DFT results

compound  system  functional  remark  result
Zn solute at a Σ7 (111) twist boundary in fcc Cu  one solute atom per 1.16 nm²  RPBE  only its sign in r2SCAN was checked against measurements  solute-induced change in the work of separation per solute atom in the Rice-Wang model, lowest-energy site on either fracture surface (negative = embrittling) -0.16 eV
Sn at the W Σ3 (112) symmetric tilt GB with [1-10] tilt axis (bcc)  one solute atom per 0.74 nm²  r²SCAN  only its sign was checked against measurements  solute-induced change in the work of separation per solute atom in the Rice-Wang model, lowest-energy site on either fracture surface (negative = embrittling) -3.10 eV; ΔW_sep (solute at its lowest-energy fracture-surface site) -0.67 J/m^2
interfacial Ti in the Mo(110)/two-layer graphene coincidence supercell  one solute atom per 1.12 nm², matched at 16:22 surface cells, rotated by 6.2°, graphene strained by -0.1% and -2.6%  r2SCAN+rVV10  the same calculation in r2SCAN missed its lab check; an idealized interface, with no sites tried inside the graphene  Rice-Wang work-of-separation change ΔW_sep per segregated atom ending up on the exposed graphene (positive if strengthening) 4.93 eV; ΔW_sep (per unit area, solute on graphene fracture surface) 0.71 J/m^2
Ca at the coincidence interface of Mo(001) with TiN(001)  one solute atom per 0.79 nm², matched at 8:9 surface cells, rotated by 45°, TiN strained by -0.7% and -0.7%  PBEsol  the same calculation in r2SCAN missed its lab check; an idealized interface, with no sites tried inside the TiN  change in Griffith work of interfacial separation per solute atom (Rice-Wang, negative if embrittling), solute on the molybdenum fracture surface -2.19 eV
Sb impurity in the Σ5 (001) twist GB of bcc Mo  one solute atom per 0.99 nm²  r²SCAN  only its sign was checked against measurements  solute-induced change in the work of separation per solute atom in the Rice-Wang model, lowest-energy site on either fracture surface (negative = embrittling) -2.88 eV; ΔW_sep (solute at its lowest-energy fracture-surface site) -0.46 J/m^2
Hf at the coincidence interface of Ru(0001) with O-terminated α-quartz SiO2(0001)  one solute atom per 0.82 nm², matched at 13:4 surface cells, rotated by 13.9°, SiO2 strained by -0.9% and -0.9%  PBEsol  the same calculation in r2SCAN missed its lab check; an idealized interface, with no sites tried inside the SiO2; the fracture surfaces are metastable; the bare oxygen-rich face may have a lower form  change in Griffith work of interfacial separation per solute atom (Rice-Wang, negative if embrittling), solute on the ruthenium fracture surface 2.46 eV
Sn at the Σ7 (0001) twist grain boundary in hcp Ru  one solute atom per 1.33 nm²  PBEsol  only its sign in r2SCAN was checked against measurements  solute-induced change in the work of separation per solute atom in the Rice-Wang model, lowest-energy site on either fracture surface (negative = embrittling) -1.83 eV